| Compound | Symmetry | Case | Method | Remark | Result |
|---|---|---|---|---|---|
| freestanding nanosheet of polar Pmn2_1-phase HfO2 with (110) faces and 5 cation layers | - | -1.5% biaxially strained bare slab, indexed to a 3.4 × 5.1 × 3.8 Å cell | one-shot HSE06 on r2SCAN+rVV10 orbitals and geometries | this method missed its lab check; the k-mesh can miss a band edge | ionisation energy from the bulk band edge (mean of both faces) 8.07 eV |
| low quartz (SiO2) | - | Fe atom occupying a Si lattice site (Fe_Si), charge 0, spin 2, about C2 symmetry, nucleus: Si with 4 O at 1.61 to 1.62 Å, 3.13 Å from the atom with the most spin, mean of 2 alike | DD-PBE0 on HSE06 geometries | - | net unpaired spin inside the atomic Voronoi polyhedron 0.010 electrons |
| gaseous SiF(OH)3⁺ | - | doublet, cation of: fluorotrihydroxysilane | ωB97X-D3(BJ) | - | Hirshfeld charge of the silicon atom 0.75 e; Hirshfeld charge of the fluorine atom -0.13 e; minimum Hirshfeld charge of any OH ligand 0.00 e; highest sum of O and H Hirshfeld charges within one hydroxo ligand 0.19 e; Hirshfeld ρs(Si) 0.01; Hirshfeld ρs(F) 0.00 |
| the reaction SiH2F2* → SiHF2* + H* on Ru/Si-terminated CsCl-type RuSi(110) | - | - | harmonic transition-state theory on rev-vdW-DF2 | this method missed its lab check on barriers; it probably has a faster way to split | log10 k_fwd (s⁻¹) at 200 °C 10.2; log10 k_fwd (s⁻¹) at 300 °C 10.8; log10 k_fwd (s⁻¹) at 400 °C 11.3; log10 of the reverse rate coefficient in s⁻¹ per surface site at 300 °C, for unit coverages of the reacting species 10.4; log10 γ at 300 °C, γ = reaction probability per gas-surface collision 0.0 |
| porous organosilicate glass (SiCOH) with two methyl groups to three Si (modelled as Si27C18O45H54) | - | one HF molecule, at one cell's lowest site, centred 2.65 Å from the nearest atom of the undisturbed glass, closest contact H to O 1.66 Å | r2SCAN on r2SCAN+rVV10 geometries | not checked against measurements; the glass is a bond-switching model | E(host + dissolved gas) − E(host) − E(free gas) -0.44 eV |
| CH3CHC on Ni-terminated delta-Ni2Si(100) (axes b < a < c) | - | - | rev-vdW-DF2 | - | minimum bond length from adsorbed-species carbon to surface nickel 1.90 Å; minimum bond length from adsorbed-species carbon to surface silicon 1.92 Å; largest C-C bond length inside the adsorbate 1.51 Å; adsorbate C–H bond length 1.10 Å |
| amorphous InGaZnO4 with a low mass density of 5.53 g cm⁻³ | - | O atom (neighbours Ga at 1.85 Å (which has 4 O), Zn at 1.92 Å (4 O), In at 2.14 Å (5 O), Zn at 2.42 Å (3 O); 2.54 Å from the defect) at an O vacancy (charge 0; the missing O was bonded to 1 Ga and 2 Zn; nearest metals Zn at 1.7 Å, Ga at 1.9 Å, Zn at 2.5 Å, Zn at 3.3 Å and Ga at 3.8 Å) | DFT-r2SCAN | not checked against measurements; a learned potential made the glass; it may ionize in a larger cell; with the core hole its sign may differ | initial-state O 1s core-level binding energy shift relative to the O average in the defect-free film 0.41 eV; initial-state ΔBE(O 1s) vs. the same atom without the defect 0.53 eV |
| exchange reaction TaBr5(g) + AlH(CH3)2(g) → TaHBr4(g) + Al(CH3)2Br(g) | - | - | collision theory for hard spheres 5 Å across | not checked against measurements; no saddle was found, and the real rate may be far lower | upper bound on log10 k_HPL at 100 °C (k in cm³/molecule/s) -9.5; upper bound on log10 k_HPL at 200 °C (k in cm³/molecule/s) -9.5; upper bound on log10 k_HPL at 300 °C (k in cm³/molecule/s) -9.4; upper bound on log10 k_HPL at 400 °C (k in cm³/molecule/s) -9.4 |
| isolated neutral O–Zn diatomic system | - | lowest-lying state found, rV(r)/(Z_1Z_2) in atomic units | scalar-relativistic r2SCAN | not checked against measurements | Coulomb screening factor for atoms 0.9 Å apart 0.0131; Coulomb screening factor for atoms 1 Å apart 0.00835; Coulomb screening factor for atoms 1.1 Å apart 0.00497; Coulomb screening factor for atoms 1.2 Å apart 0.00264; Coulomb screening factor for atoms 1.3 Å apart 0.00110; Coulomb screening factor for atoms 1.4 Å apart 0.000132 |
| gaseous PMe2 | - | name: dimethylphosphorus | binary-encounter-Bethe (BEB) theory on Hartree-Fock orbitals with an ωB97M-V threshold | not checked against measurements | total ionization cross section at an incident electron energy of 50 eV 9.46 Å²; total ionization cross section at an incident electron energy of 70 eV 9.74 Å²; total ionization cross section at an incident electron energy of 100 eV 9.24 Å²; total ionization cross section at an incident electron energy of 200 eV 7.06 Å²; total ionization cross section at an incident electron energy of 500 eV 4.01 Å²; total ionization cross section at an incident electron energy of 1000 eV 2.40 Å² |
| surface reaction CH3C* + O* ⟶ CH2C* + OH* on the Cu(111) slab | - | - | optB88-vdW//rev-vdW-DF2 | not checked against measurements | reaction energy E_rxn, non-interacting separate adsorbates -0.27 eV |
| pristine TiN(100) | - | surface N atom (bonded to H and 5 Ti; level with the adsorbate-free surface's top heavy atom) beside reacted CF3COOH (split into C2F3O2 (on Ti) and H (on N)), θ = 0.86 nm⁻² | PBEsol ΔSCF on r2SCAN+rVV10 geometries | its lab check passed, but had no case like this; other products may be lower | N 1s core-level binding energy (CLBE, Fermi-level reference, aligned to one measured peak) 397.82 eV; EB(N 1s) − EB(substrate N 1s) 0.39 eV |
| anion fragmentation (MoCl4(NH2)⁻ → MoCl4 + NH2⁻, gas phase) | - | - | ωB97M-V//ωB97X-D3(BJ) | not checked against measurements | fragmentation energy at 0 K 5.30 eV |
| aq. reaction forming H3PO4 plus SiF(OH)3 from HF plus Si(OH)3(OP(O)(OH)2) | - | purely implicit solvation in pure water, undissociated molecules at 1 M | PBE0-D3(BJ)/SMD//B3LYP-D4 | checked against only a few measurements; the continuum hydrates HF too weakly | Gibbs free energy change for the reaction at 25 °C -39.8 kJ mol⁻¹ |
| gas-phase dissociative electron attachment e⁻ + BH2(SMe) → BH(SMe)⁻ + H | - | - | B2GP-PLYP-D3(BJ)//ωB97X-D3(BJ) | not checked against measurements | thermochemical threshold at 0 K 3.77 eV |
| the gas-phase reaction TiEtCl3 → TiCl3 + Et | - | - | PBE0-D3(BJ) | - | Ti-L bond length in the reactant (L = leaving ligand, bound through C) 2.022 Å; cumulative Wiberg-Mayer bond order of the leaving ligand to the remaining fragment 0.94; relaxed force constant of the dissociating bond 206 N/m; total Bader charge of the departing ligand in the reactant complex -0.29 e; bond snapping energy (electronic, unrelaxed fragments) 248 kJ mol⁻¹ |
| reactant complex of the gas-phase ligand exchange MoO2Cl2 + SiH3N(CH3)2 → MoO2(N(CH3)2)Cl + SiH3Cl | - | in the singlet electronic state | r2SCAN-D4//ωB97X-D3(BJ) | not checked against measurements | 298 K enthalpy referenced to the isolated reactants -55.9 kJ mol⁻¹ |
| cubic Al3Sc intermetallic | Pm-3m | N hopping between interstitial positions | PBEsol on rescaled r2SCAN geometries | not checked against measurements | migration energy for three-dimensional diffusion excluding zero-point energy 1.11 eV; ZPE-corrected 3D migration barrier (ZPE from r2SCAN) 1.09 eV |
| homogeneous gas reaction in which Ni(CO)3 oxidatively adds CH3CH2I to afford Ni(C2H5)I(CO)3 | - | - | ωB97X-D3(BJ) | the path may end in a higher isomer of the product | C···I separation in the product after cleavage of this bond 4.54 Å; Mayer bond order of the broken C-I bond in the product 0.09; new Ni–C bond length in the product 1.98 Å; Mayer bond order of the product's new nickel–carbon bond 0.89; new Ni–I bond length in the product 2.55 Å; Mayer bond order of the product's new nickel–iodine bond 0.83 |
| gaseous Re(NMe2) | - | name: (dimethylamido)rhenium | binary-encounter-Bethe (BEB) theory on Hartree-Fock orbitals with an ωB97M-V threshold | not checked against measurements; Hartree-Fock's electronic state may differ from DFT's | total electron ionization (EI) cross-section maximum 13.4 Å²; electron ionization (EI) cross-section peak energy 70 eV |
| the reaction TiBr* + H* → Ti* + HBr* on Si-terminated C54-TiSi2(111) | - | - | rev-vdW-DF2 | this method missed its lab check; the top lies below the separated reactants or products | ETS − EIS, with the reactants adsorbed separately as the initial state 2.18 eV |
| loss of Cl⁻ from InCl2(OSiH3) on gas-phase electron attachment to leave neutral InCl(OSiH3) | - | - | PBE0-D3(BJ)//ωB97X-D3(BJ) | not checked against measurements | thermochemical threshold at 0 K 0.09 eV |
| FeCl2(10-14) | - | reaction Fe* + 2 Cl* + 2 PMe3(g) → Fe vacancy + FeCl2(PMe3)2(g) at a top Fe atom (originally bonded to 5 Cl), 1.50 nm² cell | rev-vdW-DF2//r2SCAN+rVV10 | not checked against measurements; includes a rearrangement of the surface; its electronic state is in doubt; the vacancy's form may be peculiar to r2SCAN+rVV10 | energy change of the overall reaction per etched atom -1.09 eV |
| freestanding 6-cation-layer (001) slab cleaved from bulk C2/m β-Ga2O3 | - | indexed using lattice parameters 12.2, 3.0 and 5.8 Å, 2×1 simulation cell, 1 H2O per 37 Å² added to each of the two surfaces | LDA on r2SCAN+rVV10 geometries | the same calculation in r2SCAN+rVV10 missed its lab check | surface energy per unit area (mean of both faces, relative to the crystal and free H2O at 0 K) 0.51 J m⁻²; reaction energy per H2O taken up by the bare film (negative if exothermic) -2.755 eV |
| amorphous Al2O3 with 7.2 OH per nm² | - | Si atom (in a molecule with no bond to the surface; bonded to 3 C and Cl) of intact adsorbed SiMe3Cl, coverage 0.90 per nm² | r2SCAN ΔSCF on r2SCAN+rVV10 geometries | not checked against measurements; one small patch, and a learned potential made the glass; the surface is metastable, as it has a lower form; at best metastable, as a reacted form is lower | Si 2p3/2 core-level shift with respect to Si bound to 3 C and Cl in gaseous trimethylchlorosilane -0.79 eV; initial-state part of the Si 2p3/2 shift (relative to Si bonded to 3 C and Cl in gaseous SiMe3Cl) 0.03 eV; final-state (screening) part of the Si 2p3/2 shift (relative to Si bonded to 3 C and Cl in gaseous SiMe3Cl) -0.82 eV |
| aluminum nitride (AlN) | - | Li atom occupying an Al lattice site (Li_Al), defect charge of -2 | DFT-r2SCAN | such values missed their lab check, which had only other elements | Al 2p binding-energy shift from the defect-free crystal in the initial-state approximation (average of 6 atoms 3.0 Å from the defect center) -1.15 eV; Al 2p binding-energy shift from the defect-free crystal in the initial-state approximation (average of 6 atoms 3.1 Å from the defect center) -1.20 eV |
| Cu2O(100) with 5.6 bridging OH per nm² (a model of copper's native oxide) | - | reaction BuPO3H2 → O2P(OH)Bu* + H* (by O-H scission; BuPO3H2 = butylphosphonic acid), 1.43 nm² cell | r2SCAN+rVV10 | - | r(H–O) for the bond formed, product structure 0.99 Å; r(O–Cu) for the bond formed, product structure 1.93 Å |
| amorphous phase of In-Ga-Zn-O with 2:1:1 cation stoichiometry | - | O atom (bonded to 2 In, 1 Ga and 1 Zn at 1.94 to 2.35 Å), pristine structure from quench run 5 | HSE06 on r2SCAN geometries | such values missed their lab check; a learned potential made the glass | C_Q(¹⁷O) -4.06 MHz |
| grain boundary diffusion of Cu along the Σ7 (321)[-111] symmetric tilt boundary in fcc Al | - | - | RPBE | the same calculation in r2SCAN missed its lab check | energy change on segregation from the lowest-energy site in bulk Al (negative if energetically favourable) -0.35 eV |
| W | - | vacancy-mediated Zn diffusion on the W sublattice, path: the lowest for long-range travel | DFT-PBEsol | this method missed its lab check | ΔP_min, lowest principal value of the transition-state elastic dipole tensor less the orientational average of the ground-state one (P > 0 for expansion) -3.5 eV; intermediate principal value of the saddle-point elastic dipole tensor relative to the orientation-averaged ground state (positive = expansive) 3.7 eV; highest principal value of the activation elastic dipole tensor (saddle point minus orientation-averaged ground state, positive for expansion) 5.0 eV |
| single Ru atom on freestanding 1H-phase MoTe2 monolayer with two Te vacancies on opposite faces at nearest sites | - | - | HSE06+rVV10 on r2SCAN+rVV10 geometries | not checked against measurements; assumes that the spin changes freely; leaving the opening costs more | Eb for penetration through the sheet, from the landing site 0.38 eV |
| NH2- and NH-covered beta-phase Si3N4(0001) (6.0 and 6.0 per nm², respectively) | - | surface N atom (bonded to H and Si, and to Si of the adsorbate; donating an H bond to N; level with the adsorbate-free surface's top heavy atom) beside the adsorbed product of the step N-H* + SiH2I2 → N-SiH2I* + HI, θ = 0.67 nm⁻² | r2SCAN+rVV10 | the product may have lower forms | d(N–H) 1.03 Å; d(N–Si) 1.74 Å; interatomic distance of the N-Si bond (substrate to adsorbate) 1.68 Å; donated H-bond length (H···N) 1.89 Å |